Calculated properties

- NbWS3Se (space group P3m1, No. 156), neutral point defect S_W, 24-atom supercell, elemental reference states: PET-MAD-S 1.6 (machine-learned potential) (remark: doubtful: it includes the strain energy of another functional's geometry) defect formation energy 5.77 eV
- CdSn5S6 (space group Pm), neutral S-on-Sn antisite (site 3 of 5), 24-atom cell, from the pure elements: DFT (LDA) (remark: doubtful: it includes the strain energy of another functional's geometry) defect formation energy 1.82 eV
- TaNbP2 (space group Cm, No. 8), neutral point defect v_Ta (site 1 of 2), 24-atom supercell, elemental reference states: DFT-PBE defect formation energy 4.46 eV
- Ca2Si3C (space group R32, No. 155), neutral point defect v_Ca (next to 2 C, 6 Ca and 12 Si), 24-atom supercell, elemental reference states: PET-OMat-S (machine-learned potential) defect formation energy 2.18 eV
- Bi2Sb2SeTe5 (space group Cm, No. 8), neutral point defect v_Bi (site 2 of 2), 30-atom supercell, elemental reference states: r²SCAN+rVV10 (remark: doubtful: it includes the strain energy of another functional's geometry) defect formation energy 2.45 eV
- Ga3PAs2 (space group P3m1), neutral P vacancy, 24-atom cell, from the pure elements: r²SCAN+D3(BJ) (remark: doubtful: it includes the strain energy of another functional's geometry) defect formation energy 3.60 eV
- YSi2 (space group P6/mmm), neutral Y vacancy, 24-atom cell, Y-rich: DFT-PBE (remark: doubtful: it includes the strain energy of another functional's geometry) defect formation energy 3.18 eV
- HfTi3N4 (space group R-3m, No. 166), neutral point defect v_Ti (site 2 of 2), 32-atom supercell, elemental reference states: PET-OMAD-S (machine-learned potential) defect formation energy 3.75 eV